Simulation summary

interfacial N dangling bond backed by two Si and one Ga, with H added, in Si₃N₄ on the polar faces of GaN, depth 1.1 Å in a-Si₃N₄ from interface 1 with the Ga face (0001) of GaN | r2SCAN (remark: one site in one model; a lower structure may be missing; a form with H as a separate proton is probably lower; not checked against measurements) | binding energy (positive if bound) relative to interstitial H 1.8 Å into the amorphous Si3N4 (Fermi level at the VBM of GaN) -1.63 eV